## (100) tetragonal Ag$_{2}$Cu$_{4}$Ni surface [I4mm, tetragonal], 4.1 Å film
r2SCAN+rVV10 results
remark: doubtful: the cells may differ in a second way, such as a distortion that only some of them made, so their differences needn't come from the stated change
work function: 4.28 eV

## monoclinic Br$_{2}$CsIn [C2/c, monoclinic], neutral In-site vacancy (VIn), 32-atom cell
DFT (LDA) results
calculated widest gap near the Fermi level: 2.036 eV
calculated gap between filled and empty levels: 0.000 eV

## orthorhombic CuPt$_{5}$ [Cmmm, orthorhombic]
PET-OMat-S (machine-learned potential) results
remark: without LO-TO splitting
highest zone-center phonon: 190 cm⁻¹

## trigonal Ni$_{3}$PtSi$_{5}$ [P3m1, trigonal], substitutional In on the Si site (InSi) (site 5 of 5), 1 in 20
DFT (r2SCAN) results
density of states within about 0.4 eV of the Fermi level: 0.284 states/eV per atom

## (100) tetragonal F$_{3}$Li$_{2}$Rb surface [I4/mmm, tetragonal], 3.8 Å film
hybrid DFT (HSE06) results
electron affinity: 0.87 eV

## (11$\bar{2}$0) rhombohedral AuFeO$_{6}$Sr$_{2}$ surface [R$\bar{3}$, rhombohedral], 8.4 Å film
HSEsol results
remark: not the ground state
calculated band gap: 0.00 eV

## trigonal Al$_{2}$Ir$_{3}$Mn [P$\bar{3}$m1, trigonal]
optB88-vdW results
magnetic moment: 0.67 μB per atom

## (11$\bar{2}$0) rhombohedral AlAsGaSb surface [R3m, rhombohedral], 8.4 Å film
HSE03 results
remark: doubtful: it includes the strain energy of another functional's geometry
surface energy: 0.56 J/m²

## (10$\bar{1}$0) hexagonal AgCa$_{2}$Mg$_{3}$ surface [P6$_{3}$/mmc, hexagonal], 5.3 Å film
hybrid DFT (HSE06) results
work function: 2.96 eV

## vacancy-ordered double perovskite Br$_{6}$K$_{2}$Os, neutral H interstitial (H$_{\mathrm{i}}$), 36-atom cell, from the pure elements
DFT (PBEsol) results
remark: doubtful: the cell isn't fully relaxed
formation energy: 2.13 eV

## orthorhombic GaRh$_{5}$Y$_{6}$ [Immm, orthorhombic]
DFT (PBEsol) results
lowest optical phonon at the zone centre (negative if imaginary): 57.01 cm⁻¹

## (100) tetragonal Ir$_{8}$Nb surface [I4/mmm, tetragonal], 8.2 Å film
MACE-MPA-0 (machine-learned potential) results
surface energy: 2.81 J/m²